Crystal & Symmetry & Case & Functional & Computed energy band gap [eV] & experiment \\
\hline
Lu$_{0.125}$Gd$_{0.875}$TaO$_4$ & P2/c, #13 & random-alloy phase & DFT-HSE06 & 5.68 & - \\
Mg0.938Cu0.062O & Fm-3m & random alloy & DFT-HSE06 & 3.29 & - \\
Ni$_{0.7}$Mg$_{0.3}$Au$_2$F$_8$ & P2$_1$/c, #14 & random-alloy phase & DFT-HSE06 & 3.91 & - \\
Mg2GeSe4 & I-42m & - & r2SCAN+rVV10 & 2.07 & Mg2GeSe4 (orthorhombic, Pnma): band gap = 2.02 eV (single crystal) \\